Computed values

dissociation of adsorbed CH<sub>3</sub>CH<sub>2</sub>I into adsorbed CH<sub>2</sub>CH<sub>2</sub>I and H on Mo(110) with 1.7 preadsorbed ethylbenzene molecules per nm², 1.75 nm² cell, PhEt: ethylbenzene
functional: harmonic transition-state theory on r2SCAN+rVV10//rev-vdW-DF2
remark: the same calculation in rev-vdW-DF2 missed its lab check on clean surfaces' barriers; the layer rearranges into a higher form than its reference, and a lower one may exist; the search may have missed a lower arrangement of the layer; any barrier to entering the layer is left out; the saddle is mainly another motion than the bond's breaking; may be too fast, as any rise to the separated fragments isn't counted; a reactant or product has no intact minimum; further bonds break past the saddle
log10 of the reactive sticking probability at 300 °C, assuming no blocking by the layer: 0.0